{"compound": "Bi₅Ga₃", "space_group": "C2/m", "system": "spin-restricted", "method": "r2SCAN+rVV10", "volume [Å³ per atom]": 29.3}
{"compound": "InZn₃Si", "space_group": "P3", "method": "r2SCAN", "volume [Å³ per atom]": 18.4}
{"compound": "AlBrF₄", "space_group": "P2₁/c", "method": "r2SCAN", "net moment [μB per atom]": 0.00}
{"compound": "CuSrSb₂O₅", "space_group": "P1̄", "method": "r2SCAN", "energy of formation [eV per atom]": -1.54}
{"compound": "ordered Hg₀.₅Cd₀.₅Ge₀.₅Si₀.₅P₂", "space_group": "I4̄", "method": "r2SCAN+rVV10", "net moment [μB per atom]": 0.00}
{"compound": "Co₂Cr₃SiC", "space_group": "Fd3̄m", "method": "r2SCAN", "bulk modulus [GPa]": 267}
{"compound": "gamma-Sb₂O₃", "method": "HSE06", "theoretical band gap [eV]": 3.55, "experiment": "Sb2O3 (phase not stated): band gap 4.2 eV"}
{"compound": "CuCaOCl", "space_group": "R3m", "method": "a learned potential, on a structure that the potential relaxed and DFT didn't", "volume by a learned potential, on a structure that it relaxed and DFT didn't [Å³ per atom]": 19.65, "formation energy by a learned potential, on a structure that it relaxed and DFT didn't [eV per atom]": -2.012, "energy above rivals by a learned potential, on a structure that it relaxed and DFT didn't [meV per atom]": 67}